{"formula": "RuIrSiP", "sg": "P21/c", "xc": "r²SCAN", "mass density [g cm⁻³]": 10.60, "energy above the convex hull of competing phases [meV per atom]": 81, "cohesion energy [eV/atom]": 5.98, "total density of states (TDOS) at E_F [per eV per atom]": 0.51}
{"formula": "RbPd2Sb2", "sg": "C2/m", "xc": "r²SCAN+rVV10", "mass density [g cm⁻³]": 6.49, "energy above the convex hull of competing phases [meV per atom]": 0, "cohesion energy [eV/atom]": 3.55, "total density of states (TDOS) at E_F [per eV per atom]": 0.29}